* tetragonal Pt2NiGe in I4/mcm: r2SCAN elastic bulk modulus 210 GPa